| compound | space group | theory | lattice mismatch strain on ZnO(0001) (best symmetry-preserving match) [%] | MCIA on ZnO(0001) (mismatch ≤ 2%) [Å²] | epitaxial strain on ZnO(0001) (best simple symmetry-preserving lattice match) [%] | epitaxial strain on ZnO(0001) (best simple match) [%] |
|---|---|---|---|---|---|---|
| hexagonal CoRu7 | P-6m2 | r²SCAN | 4.4 | 172 | 4.4 | 4.4 |
| hexagonal Ta6CoB2 | P-62m | r²SCAN | 3.2 | 118 | 3.2 | 3.2 |